formula	space group	method	remark	formation enthalpy [eV per atom]
Mo1 S8 Sn1 Ti2	P3m1, no. 156	r2SCAN+rVV10	-	-1.09
S2 Se4 Sn2 Ti1	P3m1, no. 156	LDA	doubtful: it includes the strain energy of another functional's geometry	-0.69